Relaxed structures from a DFT study of Pt on Ga's site in GaN (P63mc)

They can include metastable forms, forms that only their symmetry keeps from distorting, and reference structures, such as a clean host or a free molecule. Many lattices were held, and may come from another functional. Learned potentials proposed many of the starting structures, and made any amorphous part.

A supercell with the defect (77 Ga, 78 N and 1 Pt atoms, charge -1), relaxed in HSE06:
156
Lattice="11.1438 -2.7574 5.1846 -1.592 -8.2721 10.3692 6.3679 -5.5148 -10.3692" pbc="T T T"
N 7.943 -6.437 -8.417
Ga 6.359 -7.355 -7.773
N 9.543 -7.355 -5.803
N 12.733 -7.356 -5.833
N 6.368 -7.345 -5.82
N 4.776 -4.591 -5.84
Ga 6.369 -9.184 -5.184
Ga 9.546 -9.194 -5.174
Ga 4.777 -6.42 -5.189
Ga 7.958 -6.42 -5.176
Ga 11.146 -6.435 -5.191
N 6.431 -3.697 -3.33
N 6.359 -9.165 -3.231
N 9.555 -9.191 -3.222
N 12.733 -9.199 -3.23
N 15.908 -9.202 -3.226
N 4.784 -6.398 -3.234
N 7.973 -6.429 -3.224
N 11.155 -6.441 -3.233
N 3.185 -3.663 -3.234
Ga 4.776 -10.1 -2.598
Ga 7.949 -10.091 -2.592
Ga 11.143 -10.127 -2.594
Ga 14.317 -10.129 -2.594
Ga 9.56 -7.352 -2.594
Ga 12.741 -7.361 -2.594
Ga 15.914 -7.356 -2.604
Ga 6.371 -7.328 -2.596
Ga 7.982 -4.572 -2.583
Ga 4.806 -4.535 -2.613
N 6.362 -12.865 -0.64
N 4.773 -10.105 -0.644
N 7.955 -10.094 -0.639
N 11.15 -10.121 -0.638
N 14.331 -10.11 -0.638
N 9.563 -7.361 -0.638
N 12.74 -7.357 -0.639
N 3.185 -7.344 -0.649
N 6.368 -7.345 -0.641
N 4.786 -4.583 -0.647
N 7.974 -4.622 -0.617
N 11.148 -4.599 -0.636
N 3.156 -1.83 -0.632
Ga 11.141 -11.963 -0.005
Ga 4.774 -11.946 -0.007
Ga 7.951 -11.933 -0.011
Ga 14.328 -11.948 -0.008
Ga 6.363 -9.181 -0.008
Ga 9.559 -9.197 -0.006
Ga 12.737 -9.193 -0.003
Ga 7.972 -6.45 0.006
Ga 4.775 -6.422 -0.013
Ga 11.15 -6.435 0.002
Ga 14.333 -6.424 -0.004
Ga 3.19 -3.663 -0.002
Ga 9.557 -3.681 0.008
Ga 1.57 -0.92 -0.004
Ga 6.386 -3.719 0.053
N 4.772 -11.95 1.943
N 7.956 -11.942 1.942
N 14.329 -11.932 1.95
N 3.178 -9.185 1.934
N 6.365 -9.187 1.942
N 9.557 -9.194 1.947
N 1.592 -6.43 1.946
N 4.774 -6.431 1.94
N 9.506 -14.683 2.017
N 11.144 -11.949 1.955
N 12.737 -9.184 1.952
N 7.964 -6.444 1.96
N 11.141 -6.439 1.957
N 3.18 -3.674 1.958
N 6.361 -3.705 2.002
N 9.533 -3.678 1.964
Ga 6.369 -12.868 2.577
Ga 9.543 -12.851 2.61
Ga 12.74 -12.852 2.603
Ga 4.765 -10.104 2.569
Ga 7.96 -10.109 2.576
Ga 11.148 -10.109 2.589
Ga 14.338 -10.088 2.582
Ga 6.362 -7.351 2.585
Ga 9.555 -7.362 2.596
Ga 3.183 -7.35 2.584
Ga 12.747 -7.342 2.59
Ga 1.589 -4.596 2.594
Ga 4.762 -4.603 2.611
Ga 7.958 -4.608 2.613
Ga 11.126 -4.597 2.595
Ga 3.161 -1.838 2.616
Ga 6.355 -1.832 2.561
N 6.382 -12.867 4.519
N 1.583 -10.119 4.519
N 4.757 -10.098 4.501
N 7.969 -10.119 4.519
N 11.146 -10.107 4.542
N 6.364 -7.355 4.533
N 3.187 -7.339 4.52
N 12.74 -7.346 4.546
N 1.588 -4.592 4.547
N 14.328 -15.632 4.557
N 9.559 -12.861 4.558
N 12.736 -12.861 4.551
N 9.551 -7.361 4.551
N 4.767 -4.6 4.561
N 7.956 -4.608 4.564
N 11.126 -4.602 4.551
Ga 4.786 -11.922 5.132
Ga 6.351 -9.214 5.133
Ga 12.729 -14.708 5.172
Ga 7.962 -11.948 5.183
Ga 11.146 -11.942 5.19
Ga 14.326 -11.94 5.175
Ga 3.169 -9.183 5.209
Ga 9.546 -9.201 5.189
Ga 12.736 -9.185 5.179
Ga 7.952 -6.45 5.19
Ga 1.605 -6.436 5.196
Ga 4.769 -6.446 5.188
Ga 11.141 -6.439 5.188
Ga 6.362 -3.677 5.182
Ga 9.543 -3.684 5.193
N 6.423 -9.236 7.04
N 12.734 -14.711 7.125
N 7.994 -11.968 7.133
N 11.152 -11.947 7.137
N 9.561 -9.204 7.143
N 3.008 -9.089 7.064
N 7.944 -6.461 7.145
N 1.571 -6.388 7.144
N 4.771 -6.446 7.141
N 11.136 -6.438 7.142
Ga 9.57 -12.877 7.778
Ga 12.739 -12.871 7.768
Ga 1.6 -10.077 7.766
Ga 7.958 -10.14 7.786
Ga 11.152 -10.113 7.782
Ga 0.007 -7.353 7.769
Ga 3.163 -7.377 7.766
Ga 6.339 -7.411 7.761
Ga 9.546 -7.369 7.778
Pt 5.079 -10.281 8.192
N 11.159 -10.112 9.735
N 6.373 -7.367 9.727
N 9.557 -7.352 9.734
N 3.167 -7.334 9.736
N 7.995 -10.11 9.753
N 4.71 -10.072 10.118
Ga 11.155 -11.954 10.38
Ga 6.417 -9.187 10.421
Ga 9.577 -9.191 10.38
Ga 3.098 -9.143 10.427
N 11.094 -11.949 12.329
N 9.552 -9.182 12.332
N 6.389 -9.176 12.37
Ga 7.97 -10.113 12.977
